Task: estimate the LDA result for an ultrathin sheet of BiAsSe$_{2}$Te in R3m (thickness of 2 layers).
Answer: electron band mass 0.08 m_0

Q: What does LDA give for HfSSe in P3m1?
A: The electron band mass is 0.43 m_0.

Q: What does r²SCAN give for InAlGaAs$_{3}$ (indium aluminum gallium arsenide) in C222$_{1}$?
A: The electron band mass is 0.07 m_0.

Task: estimate the GGA-PBE result for LuGaO$_{3}$ (lutetium gallium oxide) in R3c.
Answer: electron band mass 0.37 m_0

Task: estimate the GGA-PBE result for YGaO$_{3}$ (yttrium gallium oxide) in R3c.
Answer: electron band mass 0.44 m_0

Q: What does GGA-PBE give for AlGaZnO$_{4}$ (aluminum gallium zinc oxide) in R3m?
A: The electron band mass is 0.28 m_0.

Task: estimate the GGA-PBE result for SnSi$_{5}$Ge$_{6}$ in Cm (remark: doubtful).
Answer: electron band mass 0.10 m_0

Task: estimate the GGA-PBEsol result for Ca$_{2}$SbCl in P3m1.
Answer: electron band mass 0.34 m_0

Task: estimate the GGA-PBEsol result for HfZrW$_{2}$N$_{4}$O$_{4}$ in P1.
Answer: electron band mass 0.92 m_0

Task: estimate the GGA-PBE result for Sr2HfSnO6 in I4/m.
Answer: electron band mass 0.39 m_0

Task: estimate the GGA-PBEsol result for Na6I5Cl in C2/m.
Answer: electron band mass 0.28 m_0

Q: What does PBE+D3(BJ) give for an ultrathin sheet of In$_{6}$Se$_{5}$S in Cm (layer count 1)?
A: The electron band mass is 0.19 m_0.

Q: What does GGA-PBE give for YGaScInN$_{4}$ in Pmm2?
A: The electron band mass is 0.61 m_0.

Task: estimate the GGA-PBE result for InSc2AlO6 in R3.
Answer: electron band mass 0.48 m_0

Q: What does PBEsol+D3(BJ)-ATM+SOC give for rhombohedral WS$_{2}$?
A: The electron band mass is 0.46 m_0.

Q: What does GGA-PBE give for TiSnSe$_{4}$O$_{12}$ in P$\bar{1}$?
A: The electron band mass is 2.36 m_0.